First-principles data

We ran LAK on r2SCAN geometries on a Zn atom (neighbours O at 1.86, 1.99, 2.00 and 2.03 Å; H at 1.80 Å; nearest metal Zn at 3.00 Å; 1.8 Å from the defect) at an O vacancy holding two H (charge +1; as two H on metals; the missing O was bonded to 3 In and 1 Zn; nearest metals In at 2.2 Å, In at 2.2 Å, In at 2.5 Å, Zn at 2.6 Å and In at 3.3 Å) in amorphous In-Zn oxide (In:Zn = 2:1) (remark: a learned potential made the glass; the structure isn't a minimum in HSE06; the isotropic part lacks core polarization; this form is never the stable one in HSE06) and found that its isotropic ⁶⁷Zn hyperfine coupling is -63.1 MHz, its principal ⁶⁷Zn hyperfine value (smallest in size) is -50.5 MHz, its principal ⁶⁷Zn hyperfine value (middle in size) is -53.0 MHz and its principal ⁶⁷Zn hyperfine value (largest in size) is -85.7 MHz.
When a Zn atom (neighbours O at 1.92, 1.94 and 1.95 Å; nearest metal Ga at 2.89 Å; 1.7 Å from the defect) at an O vacancy (charge +1; the missing O was bonded to 2 Ga and 1 Zn; nearest metals Ga at 1.6 Å, Zn at 1.7 Å, Ga at 2.1 Å, Zn at 3.6 Å and Zn at 3.6 Å) in a-InGaZnO4 (cooling rate 3 K/ps) is calculated with r²SCAN (remark: not checked against measurements; a learned potential made the glass; the isotropic part lacks core polarization; this form is never the stable one in HSE06), the isotropic ⁶⁷Zn hyperfine coupling is 128 MHz, the principal ⁶⁷Zn hyperfine value (smallest in size) is 118 MHz, the principal ⁶⁷Zn hyperfine value (middle in size) is 121 MHz and the principal ⁶⁷Zn hyperfine value (largest in size) is 144 MHz.
We ran HSE06 on r2SCAN geometries on a Zn atom (neighbours O at 1.92, 1.98, 1.98 and 2.02 Å; nearest metal Zn at 3.06 Å; 4.19 Å from the defect) at interstitial H (charge 0; as H on metal; nearest metals Zn at 1.7 Å, In at 2.1 Å, In at 2.4 Å, In at 3.0 Å and In at 3.3 Å) in amorphous In-Zn oxide (In:Zn = 1:1) (remark: a learned potential made the glass; the structure isn't a minimum in HSE06; the isotropic part lacks core polarization; this form is never the stable one in HSE06) and found that its isotropic ⁶⁷Zn hyperfine coupling is -7.8 MHz, its principal ⁶⁷Zn hyperfine value (smallest in size) is -6.0 MHz, its principal ⁶⁷Zn hyperfine value (middle in size) is -7.9 MHz and its principal ⁶⁷Zn hyperfine value (largest in size) is -9.4 MHz.
When a Zn atom (neighbours O at 1.97, 1.98, 1.98 and 2.00 Å; nearest metal Zn at 2.79 Å; 3.03 Å from the defect) at interstitial H (charge 0; as H on metal; nearest metals Zn at 1.7 Å, Zn at 1.7 Å, Ga at 2.9 Å, Zn at 3.0 Å and Zn at 3.1 Å) in amorphous GaZnO_x (Ga/Zn = 1/5) is calculated with LAK on r2SCAN geometries (remark: a learned potential made the glass; the structure isn't a minimum in HSE06; the isotropic part lacks core polarization; this form is never the stable one in HSE06), the isotropic ⁶⁷Zn hyperfine coupling is -10.0 MHz, the principal ⁶⁷Zn hyperfine value (smallest in size) is -8.6 MHz, the principal ⁶⁷Zn hyperfine value (middle in size) is -9.7 MHz and the principal ⁶⁷Zn hyperfine value (largest in size) is -11.8 MHz.